First-principles data

Crystal & Space group & Case & Functional & Remark & Result \\
\hline
Sc$_4$Ag$_2$ZnGa & R-3m & (11-20) slab, 7.1-Å-thick slab & r2SCAN+SOC & - & electronic density of states near the Fermi level (within about 0.2 eV) 0.900 states/eV per atom \\
CaSn$_2$S$_3$ & I4/mmm & (110) slab, 8.6-Å-thick slab & optPBE-vdW & - & VBM depth below vacuum 4.16 eV \\
FrRb$_3$Se$_2$ & P-4m2 & $\mathrm{V_{Rb}}$ (q = 0) defect (site 3 of 3), calculated in a cell of 24 atoms & DFT-r2SCAN & - & mean outward relaxation of the nearest neighbours around the defect 0.144 angstrom; maximum host-atom displacement 0.228 angstrom \\
LuTaO$_4$ & P2/c & $\mathrm{Se_{O}}$ defect (4-fold site), site fraction 1/16 & DFT-HSE06 & - & substitution energy E$_{sub}$ 5.33 eV \\
L12 TiPt$_3$ & Pm-3m & $\mathrm{Au_{Ti}}$ defect, site fraction 1/8 & optB88-vdW & doubtful: it includes the strain energy of another functional's geometry & substitution energy E$_{sub}$ 2.62 eV \\
Fe$_5$Pt$_2$Pd$_2$Ni & P4mm & - & SevenNet-0 (machine-learned potential) & - & polycrystalline shear modulus in the Voigt-Reuss-Hill approximation 55.41 GPa; polycrystalline Young's modulus (Hill) 148.7 GPa; elastic modulus C$_{11}$ 239.0 GPa; elastic modulus C$_{12}$ 66.05 GPa; elastic modulus C$_{13}$ 147.2 GPa; elastic modulus C$_{33}$ 252.2 GPa \\
Be3CdZn3S7 & R3m & neutral S vacancy (site 6 of 7), 42-atom cell, from the pure elements & DFT-PBEsol & - & formation enthalpy 1.19 eV \\
ZrVSe$_4$ & P2$_1$ & - & DFT-HSE06 & - & net magnetic moment μ 0.17 μ_B/atom \\
GaSO3H & P-1 & - & HSE06+BSE & - & E$_b$^exc of the direct-exciton ground state 1.242 eV; optical gap (lowest bright exciton) 4.785 eV; refractive index at λ = 589 nm from the Bethe–Salpeter equation 1.803 \\
Zr$_2$Nb$_2$C$_3$ & C2/m & (001) slab, 5.3-Å-thick slab & DFT (LDA) & - & electronic density of states near the Fermi level (within about 0.2 eV) 0.812 states/eV per atom \\
CdHg$_3$S$_2$Te$_2$ & Amm2 & - & PET-MAD-S 1.6 (machine-learned potential) & - & polycrystalline shear modulus in the Voigt-Reuss-Hill approximation 12.55 GPa; polycrystalline Young's modulus (Hill) 34.50 GPa; isotropic Poisson ratio (VRH) 0.375; longitudinal wave velocity of the polycrystalline aggregate 2.983 km s⁻¹; speed of sound (shear waves, polycrystal) 1.335 km s⁻¹; θ$_D$^el 143.6 K \\
YSc$_4$In$_3$N$_8$ & Pm & $\mathrm{O_{N}}$ defect (site 5 of 8), site fraction 1/16 & GAM & - & theoretical largest energy gap near the Fermi level 1.199 eV; theoretical E$_{gap}$ (HOMO-LUMO) 0.000 eV \\
CaCo$_2$BP & I4mm & - & DFT-r2SCAN & - & unit-cell parameter a 3.599 angstrom; c-axis length 10.37 angstrom \\
Ba$_2$O & P4/nmm & - & r2SCAN+SOC & - & electronic density of states near the Fermi level (within about 0.2 eV) 0.588 states/eV per atom \\
Cu$_2$GaAsSe$_4$ & I-42m & (100) slab, 5.7-Å-thick slab & DFT-PBEsol & - & surface energy γ 0.54 J m⁻² \\
Cu$_3$Sn & P6$_3$/mmc & $\mathrm{Hf_{Cu}}$ defect, site fraction 1/18 & PET-MAD-S 1.6 (machine-learned potential) & - & substitution energy E$_{sub}$ 0.18 eV \\